| crystal | symmetry | method | remark | net magnetic moment [μB/atom] |
|---|---|---|---|---|
| BaGd2O3 | P-3m1 | LDA | not the ground state | 2.27 |
| TiAg2 | Cmcm | AM05 | not the ground state | 0.15 |
| Rh2NiSb | I4/mmm | HSE06 | - | 0.40 |
| ZrVRu2 | P4/mmm | PBEsol | - | 0.14 |